DFT results

sphalerite-type AlN with Ca and Sn occupying 4.17% and 4.17% of the cation sublattice, respectively, stress-free, one quasi-random Al44Ca2Sn2N48 cell; r²SCAN (remark: not checked against measurements); energy relative to the wurtzite phase: 61.2 meV per formula unit
sphalerite-type AlN with Be and Zr occupying 16.7% and 16.7% of the cation sublattice, respectively, stress-free, one quasi-random Al32Be8Zr8N48 cell; HSE06 on r2SCAN+rVV10 geometries (remark: not checked against measurements; sensitive to the k-mesh or electronic state); energy relative to the wurtzite phase: 68.2 meV per formula unit
NaCl-type GaN with 4.17% Be and 4.17% Ge substitution on the cation sublattice, stress-free, one quasi-random Ga44Be2Ge2N48 cell; r²SCAN (remark: the same calculation in r2SCAN+rVV10 missed its lab check); energy relative to the wurtzite phase: 940.6 meV per formula unit
zinc blende AlN with Sb on 4.17% of the cation sites, stress-free, one quasi-random Al46Sb2N48 cell; r²SCAN (remark: not checked against measurements); energy relative to the wurtzite phase: 52.1 meV per formula unit
zb Zn0.67Mg0.33O with 4.17% anion substitution by S, stress-free, one quasi-random Zn32Mg16O46S2 cell; r2SCAN+rVV10 (remark: not checked against measurements); energy relative to the wurtzite phase: 25.2 meV per formula unit
rock salt Al0.67Sc0.33N with C on 2.08% of the anion sites and O on 2.08% of the anion sites, stress-free, one quasi-random Al32Sc16CN46O cell; HSE06 on r2SCAN+rVV10 geometries (remark: the same calculation in r2SCAN+rVV10 missed its lab check); energy relative to the wurtzite phase: 116.5 meV per formula unit
NaCl-type GaN with 4.17% Li and 4.17% P substitution on the cation sublattice, stress-free, one quasi-random Ga44Li2P2N48 cell; LDA (remark: the same calculation in r2SCAN+rVV10 missed its lab check); energy relative to the wurtzite phase: 792.3 meV per formula unit
cation-deficient rocksalt ZnO with 8.33% Y and 4.17% compensating vacancies on the cation sublattice, stress-free, one quasi-random Zn42Y4O48 cell; r²SCAN (remark: the same calculation in r2SCAN+rVV10 missed its lab check); energy relative to the wurtzite phase: 127.1 meV per formula unit